r²SCAN run on interstitial molecular N2 in amorphous indium zinc oxide (In:Zn = 1:5), net charge 0, intact N2 molecule, not metal-bound at either N (remark: a learned potential made the glass) finished: r(N–N) = 1.097 Å, highest harmonic frequency from a partial Hessian of the defect atoms only = 2360 1/cm, mean Bader charge on those nitrogen atoms = -0.05 e